When CrV2O7 [C2, #5] is calculated with r2SCAN+U, the net magnetic moment μ is 0.20 μB/atom.
When Li2HfN2 [P-3m1, #164] is calculated with HSE06 hybrid DFT, the calculated smallest direct gap is 3.87 eV.
We ran r2SCAN+rVV10 on Ba2ScAlTe4Se [Cmc2_1, #36] and found that its enthalpy of formation is -1.57 eV atom⁻¹.
We ran HSE06 hybrid DFT on PaOF3 [C2/m, #12] and found that its calculated energy gap is 5.11 eV.
We ran r2SCAN+rVV10 on PtRhTe2 [R3m, #160] and found that its enthalpy of formation is -0.27 eV atom⁻¹.
We ran r2SCAN+D4 on PCl5 [Pbcm, #57] and found that its net magnetic moment μ is 0.00 μB/atom.
We ran DFT (PBE) on Ba2InBSe5 [Pmc21] and found that its net magnetic moment μ is 0.00 μB/atom.
When MgPd2Al2 [P-3m1, #164] is calculated with r2SCAN meta-GGA, the volume per atom is 16.7 Å3/atom.
When orthorhombic ZnGeN2 [Pna21] is calculated with a fit to the RPA's screening (on r2SCAN's bands), the inverse screening length is 1.42 Å⁻¹.
We ran r2SCAN meta-GGA on AgOsF6 [R-3, #148] and found that its density is 5.62 g/cm^3 and its cohesive energy (E_coh) is 3.89 eV atom⁻¹.
When BaPaOF5 [C2, #5] is calculated with r2SCAN meta-GGA, the enthalpy of formation is -4.06 eV atom⁻¹.
We ran r2SCAN+rVV10 on Mg(HF)2(BF4)2 [P2_1/c, #14] and found that its exfoliation energy (E_exf) is 15.0 meV/Å^2, its monolayer ionization potential is 10.64 eV, its isolated-layer net areal moment density m/A is 0 μB per nm², its calculated minimum vertical gap of the isolated monolayer minus its band gap is 0.00 eV and its calculated bulk-to-monolayer band-gap widening is 0.11 eV.